Formula & System & Functional & Remark & Zinc-67 quadrupolar coupling C_Q [MHz] \\
\hline
a-In–Ga–Zn–O with cation ratio In:Ga:Zn = 3:1:2 & Zn atom (bonded to 4 O; to 5 O without the defect; 3.70 Å from the defect) at an O vacancy holding one H (charge -1; as H on metal; the missing O was bonded to 3 In and 1 Zn; nearest metals In at 1.7 Å, In at 2.1 Å, In at 2.5 Å, In at 2.7 Å and Zn at 3.7 Å) & LAK on r²SCAN geometries & such values missed their lab check; a learned potential made the glass; it may ionize in a larger cell; metals trap two of the electrons, and in HSE06 such forms are almost never as stable as charge +1 & -16.3 \\
amorphous In-Ga-Zn oxide (In:Ga:Zn = 1:4:1) & Zn atom (bonded to 4 O at 1.91 to 2.04 Å), defect-free, quenched sample 2 & HSE06 on r²SCAN geometries & such values missed their lab check; a learned potential made the glass & 25.6 \\